Ge2SiN4 (space group P2_1/m), (001) plane strained biaxially by +1.6% by GGA-PBEsol => calculated smallest valence-to-conduction band gap at the same k-point 3.005 eV